Calculated properties

| crystal | space group | case | theory | remark | isotropic ⁶⁷Zn hyperfine coupling a [MHz] | axial ⁶⁷Zn hyperfine coupling b (A∥ = a + 2b) [MHz] |
|---|---|---|---|---|---|---|
| wurtzite zinc monoxide | P63mc, #186 | sulfur-sodium pair (S_O–Na_Zn), charge 0, spin 1/2, about C3v symmetry, nucleus: Zn with 4 O at 1.96 to 1.98 Å, 4.58 Å from the atom with the most spin, mean of 6 alike | PBEsol on HSE06 geometries | this charge is never the stable one; not a gapped ground state in this method; the isotropic part lacks core polarization | -2.01 | 0.29 |